| compound | space group | theory | volume [Å³/atom] |
|---|---|---|---|
| Zr2Ir | I4/mcm | PET-OMAD-S (machine-learned potential) | 19.6 |